Formula; Functional; Remark; ΔH_298K of dissociation [kJ/mol]
gas-phase reaction [TaI5]2 → 2 TaI5; ωB97M(2)//PBE0-D3(BJ); not checked against measurements; 85.5